Calculated properties

Task: estimate the WC result for TiSi4C5 (space group R3m).
Answer: calculated electronic band gap 0.87 eV